Calculated properties

compound & symmetry & method & CIELAB lightness & redness (a*) & CIELAB b* & CIE 1976 a,b chroma \\
\hline
SrLa$_4$Te$_5$ & C2/m & r2SCAN+rVV10 & 46 & 14 & 2 & 14 \\